Computed values

Calculations on an Al atom (bonded to 2 N at 1.79 to 1.85 Å and 3 O at 1.82 to 1.99 Å; 1.3 Å into the amorphous Al2O3 from the interface) in a stack of amorphous Al2O3 on amorphous Si3N4 with PBEsol ΔSCF on HSE06 geometries (remark: atoms' shifts narrowly missed their lab check; one small model of the interface; the frozen core made Al's shifts 12% off in test molecules) yield an Al 2p CLS vs. mean BE inside a-Al2O3 of -0.85 eV, an Al 2p XPS shift (initial-state part, referenced to the average peak position inside the amorphous Al2O3 film) of -0.51 eV and a core-hole screening contribution to the Al 2p shift with respect to the average line in the interior of the amorphous Al2O3 of -0.34 eV. With scalar-relativistic ωB97M-V, we obtain for an isolated system of one neutral beryllium atom and one neutral rhenium atom (zero of energy at infinitely separated atoms, lowest electronic state obtained) (remark: not checked against measurements) an interatomic potential at 0.15 Å of 8812.4 eV, an interatomic potential at 0.2 Å of 4855.1 eV, an interatomic potential at 0.25 Å of 2952.3 eV, an interatomic potential at 0.3 Å of 1929.9 eV, an interatomic potential at 0.35 Å of 1316.3 eV and an interatomic potential at 0.4 Å of 920.5 eV. Calculations on an O atom (bonded to 3 In and 1 Zn; 2.44 Å from the defect) at interstitial H (charge -1; as a hydroxyl; nearest metals In at 2.3 Å, Zn at 2.4 Å, In at 2.5 Å, Zn at 2.5 Å and In at 2.7 Å) in amorphous In-Ga-Zn oxide (In:Ga:Zn = 4:1:1) with r²SCAN (remark: such values missed their lab check; a learned potential made the glass; it may ionize in a larger cell; metals trap two of the electrons, and in HSE06 such forms are almost never as stable as charge +1) yield a ¹⁷O QCC (C_Q) of 1.78 MHz and an EFG asymmetry parameter η of 0.87. With ωB97M-V/C-PCM//B3LYP-D4, we obtain for the aqueous cleavage of the Ge-N bond of Ge(OH)3-NHGeH3 (a cluster model of germanium oxynitride) by HCl (associative reaction path, 1 M etchant as a preformed complex, 3 added explicit waters) (remark: this method missed its lab check) a free energy of activation ΔG_act (25 °C, max. rise from reactants or any prior minimum) of 43.0 kJ mol⁻¹ and a log10(k_Eyring/s⁻¹) per bond at 25 °C with 1 mol/L pre-associated etchant of 5.3. Calculations on the reaction SiMe3(NEt2) → C7H18NSi* + H* (by C-H scission; SiMe3(NEt2) = (diethylamino)trimethylsilane) on clean W(110) surface (lateral cell area 1.13 nm², under 10 Pa of gas) with transition-state theory on r2SCAN+rVV10 (remark: this method missed its lab check on sticking probabilities) yield an Arrhenius activation energy of the reaction from the adsorbed state at 250 °C of 0.26 eV, a log10(A / s⁻¹) for the reaction from the adsorbed state at 250 °C of 11.8, a log10 of the surface reaction rate constant relative to the adsorbed state, k in s⁻¹, T = 250 °C of 9.3, a decadic logarithm of the reverse reaction rate constant, k in s⁻¹, at 250 °C of -1.6 and a log10 of the reactive uptake coefficient at 250 °C of 0.0. Calculations on a lone Cd atom on free-standing graphene with a 4-vacancy cluster comprising one C site and its three adjacent sites with rev-vdW-DF2 on r2SCAN+rVV10 geometries (remark: the same calculation in r2SCAN+rVV10 missed its lab check) yield an adsorption energy at the most stable site, relative to the isolated atom (positive = bound) of 0.15 eV and a ΔE_min (ref. adatom on pristine sheet) of -0.01 eV. With ωB97X-D3(BJ), we obtain for the reactant complex of the gas-phase ligand exchange Mo(CH2CHCH2)Cp(CO)2 + Al(CH3)3 → Mo(CH2CHCH2)(CH3)(CO)2 + Al(CH3)2Cp (singlet) a ΔS(298 K, 1 bar) relative to separated reactants of -175.9 J/(mol K), an O–Al bond length (additional bond between the reactants) of 2.10 Å, a Mayer bond order of the extra oxygen–aluminum bond connecting the two reactant fragments of 0.34 and a Hirshfeld charge of the first reactant fragment of 0.26 e. With scalar-relativistic LDA, we obtain for an isolated system of one neutral helium atom and one neutral beryllium atom (lowest-energy state found, zero impact parameter, as a function of c.m. collision energy) (remark: not checked against measurements) a closest-approach distance at 1000 eV of 0.0790 Å. Calculations on V_O near the interface of amorphous HfO2 deposited on monolayer WS2 (layer: amorphous HfO2, distance from interface 1: 1.1 Å, bonded atoms: 2 Hf) with HSE06+D3(BJ) (remark: one site in one model) yield a spin-only total magnetic moment of the supercell, charge state +1 of 1 μB, a shortest Hf-Hf distance across the vacancy in charge state +1 of 3.22 Å and a largest Hirshfeld atomic magnetic moment, on Hf, in charge state +1 of 0.37 μB. Calculations on the product complex of the gas-phase protolysis RhCp(CO)2 + HCl → RhCl(CO)2 + CpH (in the singlet electronic state) with ωB97X-D3(BJ) yield a d(H–C) for the bond formed by the reaction of 1.10 Å and a hydrogen-carbon bond order from Mayer analysis for the bond that the reaction forms of 0.92. Calculations on the aqueous cleavage of the Si-O bond of Si(OSiH3)2(NH2)-OSiH3 (a cluster model of silicon oxynitride) by OH⁻ (3 further explicit waters, etchant at 1 mol/L, associative path) with ωB97M-V/C-PCM//B3LYP-D4 (remark: this method missed its lab check; the change with temperature is unreliable) yield a log10 of the Eyring rate constant per bond (s⁻¹) at 80 °C and 1 M etchant of 4.3. Calculations on the aqueous-phase reaction of HF2⁻ with SiHF2-SiH3 (Si cluster model) that breaks the Si-Si bond (microsolvated by 3 extra waters, 1 mol/L etchant, associative route) with ωB97M-V/SMD//B3LYP-D4 (remark: this method missed its lab check) yield a relative free energy ΔG of the bond-cleaved intermediate Int3 bearing a new group on the centre at 25 °C (separated reactants taken as zero) of 21.1 kJ mol⁻¹ and a relative Gibbs energy of the post-reaction complex (25 °C, separated reactants as zero) of -149.9 kJ mol⁻¹. Calculations on F⁻ coordination to aqueous [TeF4(H2O)] forming [TeF5]⁻ with loss of H2O with r2SCAN-D4/SMD//B3LYP-D4 with no outer waters (remark: the same calculation in ωB97M-V/SMD missed its lab check; the method's mean absolute error on like measurements is 8.8 log units) yield a log10 of the association constant at 25 °C of 21.5. Calculations on gaseous Ge(OH) with PBE0-D3(BJ) yield a central-atom-to-ligand Ge-O distance of 1.783 Å, a central Ge atomic charge from intrinsic atomic orbitals of 0.39 e and a q(Ge) of the central atom from Bader analysis of 0.63 e. With r2SCAN+rVV10 on rev-vdW-DF2 geometries, we obtain for an ordered monolayer of the sulfonic acid C18H38O3S (R-SO3H → RSO3* + H*, R = octadecyl, H* on a surface anion) on clean (001) surface of monoclinic HfO2 (remark: this kind of calculation missed its lab check; at one density or more, includes a rearrangement of the surface) a grafting density that minimizes the energy per molecule (candidates 2.53 and 3.79) of 2.53 molecules/nm². Calculations on a single Pd adatom at an A step (with a square microfacet) of Pd(111) with transition-state theory on PBEsol (remark: the same calculation in r2SCAN+rVV10 missed its lab check on barriers; only a scale, as the barrier is under 3 kT) yield a hop frequency per pathway on the terrace at 250 °C of 1.1e+11 s⁻¹ and a hop frequency per pathway on the terrace at 400 °C of 2e+11 s⁻¹. Calculations on an O atom (bonded to 1 In, 1 Ga and 1 Zn; 3.01 Å from the defect) at interstitial H (charge -1; as H on metal; nearest metals Ga at 1.6 Å, Zn at 1.7 Å, In at 2.9 Å, Zn at 3.0 Å and Zn at 3.5 Å) in amorphous InGaZnO4 with r²SCAN (remark: not checked against measurements; a learned potential made the glass; usually not the lowest form at this charge; includes a lasting rearrangement of the glass; without the cell's charged background, about 0.2 eV higher per unit of positive charge; with the core hole its sign may differ) yield an O 1s BE shift (initial state only) vs. mean O BE of the defect-free film of -0.06 eV and an initial-state oxygen 1s core-electron binding energy minus that of the same atom without the defect of -0.04 eV. Calculations on a gain peak (mostly the N-C stretch of CH2 bonded to C and N) in the infrared difference spectrum (after less before, reacting groups only, field normal to the surface, 20 cm-1 line width) of the step Si-H* + Hf(NEtMe)4 → Si-NEtMe* + HfH(NEtMe)3 on H–Si(100)(2×1) with one Si–H bond per dimer atom (supercell cross-section 1.2 nm²) with r2SCAN+rVV10 (remark: the product may have lower forms) yield a harmonic wavenumber of 1179 cm⁻¹. With r2SCAN+rVV10, we obtain for the polar Pca2₁ phase of Hf0.5Zr0.5O2 with 6.25 cat.% Y and compensating vacancies on 1.56% of O sites ((111) layer under equibiaxial strain of -2%, one Hf15Zr15Y2O63 special quasi-random cell, domain-wall-free polarization reversal through the tetragonal phase) an average displacement of the anions with respect to the cations of 0.554 Å and an average effective charge carried by an anion during switching of -1.97 e. Calculations on the gas-phase ligand exchange Nb((CH3)3CN)(N(CH3)2)3 + Al(CH3)3 → Nb((CH3)3CN)(N(CH3)2)2(CH3) + Al(N(CH3)2)(CH3)2 with collision-limit rate theory on ωB97M-V//ωB97X-D3(BJ) (remark: not checked against measurements; no saddle was found, and the real rate may be far lower; the pair may be trapped as a complex) yield a log10 of an upper limit on the rate constant (cm³ molecule⁻¹ s⁻¹) at 100 °C in the high-pressure limit of -9.6, a log10 of an upper limit on the rate constant (cm³ molecule⁻¹ s⁻¹) at 200 °C in the high-pressure limit of -9.5, a log10 of an upper limit on the rate constant (cm³ molecule⁻¹ s⁻¹) at 300 °C in the high-pressure limit of -9.5 and a log10 of an upper limit on the rate constant (cm³ molecule⁻¹ s⁻¹) at 400 °C in the high-pressure limit of -9.5. With PBE0-D3(BJ)//ωB97X-D3(BJ), we obtain for the gas-phase dissociative ionization e⁻ + HfCpMe2 → HfCpMe⁺ + CH3 + 2 e⁻ (remark: not checked against measurements) a 0 K thermochemical limit for the reaction of 9.03 eV. Calculations on a substrate-free ZrO2 film with a thickness of 6 cation layers, cut parallel to the (001) plane of the polar Pca21 crystal (polar axis [001], (1×2) slab, 2 OH⁻/H⁺ adsorbed on the positive/negative faces and 1 Zr-site Ti per 53 Å² cell, dopants in the first cation layer of the negatively polarized face) with r2SCAN+rVV10 (remark: this method missed its lab check) yield a Ti segregation energy relative to the film centre (negative if favourable) of -0.590 eV per Ti. With rev-vdW-DF2//r2SCAN+rVV10, we obtain for the removal of one surface atom as AuBr3(g) on Br-covered Au(100) at a coverage of 11.9 Br atoms/nm², starting from the clean surface (1.34 nm^2 surface supercell) (remark: not checked against measurements; a rebuilt layer, which a real surface needn't reach; an upper bound) a removal energy of the most easily removed site found, with surface species providing any ligands of 2.00 eV. With r²SCAN, we obtain for Ti_Al in ruthenium aluminide (RuAl) (space group Pm-3m) a net Bader charge of titanium of 1.49 e, a local magnetic moment on Ti of 0.0 μB, a relaxation volume of 2.3 Å3, a minimum Ti-Ru distance of 2.60 Å and a minimum Ti-Al distance of 2.98 Å.